Calculated properties

Compound, Case, Functional, Remark, Result
a 5-layer stack of WSe2 in AbA BcB CaC AcA CbC stacking, "sites lettered from the bottom, anions in capitals", optB86b-vdW, not checked against measurements, valence band maximum with respect to the top-surface vacuum level -5.111 eV; conduction-band minimum (CBM) measured from the upper-surface vacuum level -4.045 eV
clean Ge(111)-(2×2) with adatoms, "reaction Ge2H6(g) → GeH3* + GeH3* (dissociative adsorption; GeH3 goes to the Ge adatom and GeH3 to the Ge rest atom) at an adatom and the nearest rest atom (bare Ge and bare Ge), slab model with a 1.66 nm² lateral cell", transition-state theory on HSE06-D3(BJ)//r2SCAN+rVV10, r2SCAN+rVV10 missed its lab check on barriers, "log10 of the gas-surface reaction rate in s⁻¹ per free site at a reactant gas pressure of 1 Torr and 300 °C -1.0; log10 of the gas-surface reaction rate in s⁻¹ per free site at a reactant gas pressure of 1 Torr and 400 °C -0.5; log10 of the gas-surface reaction rate in s⁻¹ per free site at a reactant gas pressure of 1 Torr and 500 °C -0.1; log10[k(300 °C)/s⁻¹], starting from the adsorbed state 4.6; log10[k(400 °C)/s⁻¹], starting from the adsorbed state 5.7; log10[k(500 °C)/s⁻¹], starting from the adsorbed state 6.5"